Calculated properties

| Compound | Case | Theory | Remark | log10 of the reactive sticking coefficient at 300 °C, neglecting site blocking by the layer |
|---|---|---|---|---|
| HCOOH* → HCOO* + H* on Ir(211) already carrying 1.8 × 10¹⁴ CH$_{2}$CHCH$_{2}$/cm² | supercell area of 1.09 nm² | harmonic transition-state theory on r2SCAN+rVV10//rev-vdW-DF2 | the same calculation in rev-vdW-DF2 missed its lab check on clean surfaces' barriers; the barrier may be too low, as DFT didn't follow the whole path; any barrier to entering the layer is left out | 0.0 |